r2SCAN+U and HSE06 gives Cr(SO₄)F [C2/c, #15] a vibrational frequency with the highest IR intensity of 1101 1/cm, an intensity of the strongest IR band of 1825 km/mol, a summed IR intensity ΣI_IR of 6284 km/mol and a wavenumber of the highest-lying longitudinal polar phonon of 1270 1/cm. r2SCAN+rVV10 and r2SCAN predicts that BaMg₅Bi₄ [P3̄m1, #164] has a vibrational frequency with the highest IR intensity of 195 1/cm, an intensity of the strongest IR band of 1115 km/mol, a summed IR intensity ΣI_IR of 3456 km/mol and a wavenumber of the highest-lying longitudinal polar phonon of 242 1/cm. r2SCAN+rVV10 and r2SCAN gives K₂CdSb(SH)S₃ [P1̄, #2] a vibrational frequency with the highest IR intensity of 306 1/cm, an intensity of the strongest IR band of 415 km/mol, a summed IR intensity ΣI_IR of 1904 km/mol and a wavenumber of the highest-lying longitudinal polar phonon of 2617 1/cm. r2SCAN+U and HSE06 predicts that SrCo₃(CO₃)₄ [R3, #146] has a vibrational frequency with the highest IR intensity of 1392 1/cm, an intensity of the strongest IR band of 8661 km/mol, a summed IR intensity ΣI_IR of 16236 km/mol and a wavenumber of the highest-lying longitudinal polar phonon of 1609 1/cm. r2SCAN+rVV10 and r2SCAN predicts that Sr₄Te₂SeS [P2/m, #10] has a vibrational frequency with the highest IR intensity of 162 1/cm, an intensity of the strongest IR band of 298 km/mol, a summed IR intensity ΣI_IR of 1786 km/mol and a wavenumber of the highest-lying longitudinal polar phonon of 223 1/cm. r²SCAN gives HfTi₂Pd₄Sb₄ [I4̄2m, #121] a vibrational frequency with the highest IR intensity of 212 1/cm, an intensity of the strongest IR band of 645 km/mol, a summed IR intensity ΣI_IR of 2071 km/mol and a wavenumber of the highest-lying longitudinal polar phonon of 243 1/cm. r2SCAN+U and HSE06 predicts that BaMoSbO₆ [P312, #149] has a vibrational frequency with the highest IR intensity of 419 1/cm, an intensity of the strongest IR band of 2353 km/mol, a summed IR intensity ΣI_IR of 7141 km/mol and a wavenumber of the highest-lying longitudinal polar phonon of 694 1/cm. r2SCAN and HSE06 gives MnAl2Se2S2 [C2] a vibrational frequency with the highest IR intensity of 418 1/cm, an intensity of the strongest IR band of 616 km/mol, a summed IR intensity ΣI_IR of 2587 km/mol and a wavenumber of the highest-lying longitudinal polar phonon of 472 1/cm. r²SCAN predicts that Na₂Pd₃O₄ [Immm, #71] has a vibrational frequency with the highest IR intensity of 541 1/cm, an intensity of the strongest IR band of 1403 km/mol, a summed IR intensity ΣI_IR of 3144 km/mol and a wavenumber of the highest-lying longitudinal polar phonon of 607 1/cm. r²SCAN predicts that Cu₂ZnSiTe₃S [Cm, #8] has a vibrational frequency with the highest IR intensity of 420 1/cm, an intensity of the strongest IR band of 482 km/mol, a summed IR intensity ΣI_IR of 1556 km/mol and a wavenumber of the highest-lying longitudinal polar phonon of 436 1/cm. r²SCAN gives Th₂N₂Se [P3̄m1, #164] a vibrational frequency with the highest IR intensity of 352 1/cm, an intensity of the strongest IR band of 4981 km/mol, a summed IR intensity ΣI_IR of 7534 km/mol and a wavenumber of the highest-lying longitudinal polar phonon of 610 1/cm. r²SCAN predicts that YWN₃ [Ama2, #40] has a vibrational frequency with the highest IR intensity of 595 1/cm, an intensity of the strongest IR band of 2122 km/mol, a summed IR intensity ΣI_IR of 9052 km/mol and a wavenumber of the highest-lying longitudinal polar phonon of 1000 1/cm.